hexagonal Ta₂NbN₃ (P-6), +1% (0001) biaxial strain
functional: SevenNet-l3i5 (machine-learned potential)
energy relative to the unstrained cell: 3.932 meV/atom
mean in-plane stress, positive in tension: 5.378 GPa

orthorhombic TaWMo₂P₄ (Pmm2), +1.6% biaxial strain in (001), no Poisson relaxation
functional: PET-OMat-S (machine-learned potential)
energy relative to the unstrained cell: 12.38 meV/atom
mean in-plane stress, positive in tension: 7.992 GPa

trigonal CdHgSTe (P3m1), +2% biaxial strain in (0001), no Poisson relaxation
functional: GGA-PBEsol
energy relative to the unstrained cell: 6.873 meV/atom
mean in-plane stress, positive in tension: 1.901 GPa

Se (P3121), +2.4% biaxial strain in the (0001) plane, other dimensions held
functional: PBE+D3(BJ)
energy relative to the unstrained cell: 2.246 meV/atom
mean in-plane stress, positive in tension: 0.948 GPa

monoclinic ordered MoSe₁.₂₅Te₀.₇₅ (Pm), -0.5% (001) biaxial strain
functional: SevenNet-0+D3(BJ) (machine-learned potential)
energy relative to the unstrained cell: 0.582 meV/atom
mean in-plane stress, positive in tension: -0.850 GPa

3R-MoS₂, -1% (0001) biaxial strain
functional: PET-MAD-S 1.6+D3(BJ) (machine-learned potential)
energy relative to the unstrained cell: 3.484 meV/atom
mean in-plane stress, positive in tension: -3.177 GPa

orthorhombic ordered W₀.₅Mo₀.₅O₃ (Imma), ε_[001] = +1.2%, uniaxial
functional: PET-OMAD-S (machine-learned potential)
energy relative to the unstrained cell: 0.663 meV/atom
uniaxial stress, positive in tension: 1.188 GPa

tetragonal ordered AlAs₀.₄Sb₀.₆ (I-4m2), +1.5% biaxial strain in (001), no Poisson relaxation
functional: SevenNet-l3i5 (machine-learned potential)
energy relative to the unstrained cell: 4.437 meV/atom
mean in-plane stress, positive in tension: 1.645 GPa

monoclinic ordered WSe₁.₅S₀.₅ (Cm), -1.5% (100) biaxial strain
functional: PET-OMat-S+D3(BJ) (machine-learned potential)
energy relative to the unstrained cell: 6.400 meV/atom
mean in-plane stress, positive in tension: -3.605 GPa

orthorhombic Ba₂TiSnO₆ (Pmm2), -0.75% (001) biaxial strain
functional: GGA-PBE
energy relative to the unstrained cell: 1.419 meV/atom
mean in-plane stress, positive in tension: -2.168 GPa

W2Se3Te (Imm2), -0.5% biaxial strain in the (010) plane
functional: PBE+D3(BJ)
energy relative to the unstrained cell: 0.730 meV/atom
mean in-plane stress, positive in tension: -1.059 GPa

trigonal Ge₂As₂Te₅ (P-3m1), +4.5% biaxial strain in (0001), no Poisson relaxation
functional: rev-vdW-DF2
energy relative to the unstrained cell: 36.42 meV/atom
mean in-plane stress, positive in tension: 4.222 GPa

W₂MoS₆, nanosheet, in-plane uniaxial ε = +0.8%, ⊥ shortest lattice translation
functional: GFN1-xTB (tight binding)
energy relative to the unstrained cell: 0.592 meV/atom
uniaxial stress, positive in tension: 0.774 N/m

w-BN (P6₃mc), -2.25% (0001) biaxial strain
functional: GGA-PBE
energy relative to the unstrained cell: 22.07 meV/atom
mean in-plane stress, positive in tension: -26.22 GPa

orthorhombic Ti₄CN₃ (Cmmm), ε_[001] = +3.6%, uniaxial
functional: GFN1-xTB (tight binding)
energy relative to the unstrained cell: 10.76 meV/atom
uniaxial stress, positive in tension: 9.402 GPa

monoclinic ZrSSe (C2/m), uniaxially strained by +1.5% along [010], zero transverse strain
functional: PBE+D3(BJ)
energy relative to the unstrained cell: 1.964 meV/atom
uniaxial stress, positive in tension: 1.785 GPa

orthorhombic SiO₂ (C222₁), uniaxially strained by +3% along [001], zero transverse strain
functional: GGA-PBEsol
energy relative to the unstrained cell: 2.142 meV/atom
uniaxial stress, positive in tension: 1.611 GPa

brizziite (NaSbO₃), -1.2% (0001) biaxial strain
functional: PET-OMAD-S (machine-learned potential)
energy relative to the unstrained cell: 3.285 meV/atom
mean in-plane stress, positive in tension: -3.344 GPa

cotunnite (PbCl₂), ε_[100] = +1.6%, uniaxial
functional: GGA-PBEsol
energy relative to the unstrained cell: 0.613 meV/atom
uniaxial stress, positive in tension: 0.476 GPa

Cu2O (Pn-3m), +2.4% biaxial strain in the (111) plane
functional: SevenNet-0+D3(BJ) (machine-learned potential)
energy relative to the unstrained cell: -2.775 meV/atom
mean in-plane stress, positive in tension: -1.145 GPa

orthorhombic La₂AlInGeSi (Imm2), uniaxially strained by +1.5% along [100], zero transverse strain
functional: PET-OMat-S (machine-learned potential)
energy relative to the unstrained cell: 1.612 meV/atom
uniaxial stress, positive in tension: 1.364 GPa

cubic Dy₂Hf₂O₇ (Fd-3m), ε_[110] = +0.5%, uniaxial
functional: PET-OMat-S (machine-learned potential)
energy relative to the unstrained cell: 0.261 meV/atom
uniaxial stress, positive in tension: 1.242 GPa

MnNi2Cu (Cmmm), +1% uniaxial strain along [100]
functional: PET-OMat-S (machine-learned potential)
remark: doubtful: it relaxed to a cell whose proportions differ from the given one's by over 8%
energy relative to the unstrained cell: 0.451 meV/atom
uniaxial stress, positive in tension: 1.212 GPa

monoclinic Mg₃Al₂N₄ (C2/c), uniaxially strained by +3% along [001], zero transverse strain
functional: PET-MAD-S 1.6 (machine-learned potential)
energy relative to the unstrained cell: 6.140 meV/atom
uniaxial stress, positive in tension: 6.047 GPa